Computed values

Mg–Ni pair (neutral atoms, isolated), head-on impact, CM-frame energies, lowest electronic state obtained
functional: scalar-relativistic MP2
remark: not checked against measurements; far from CCSD(T), as second order isn't enough
r_min at 1 eV: 1.612 Å
r_min at 3 eV: 1.510 Å
r_min at 10 eV: 1.315 Å

an isolated pair of neutral C and Cr atoms, lowest electronic state found, head-on collision, by centre-of-mass energy
functional: scalar-relativistic LDA
remark: not checked against measurements
r_min at 1000 eV: 0.3297 Å
r_min at 3000 eV: 0.203 Å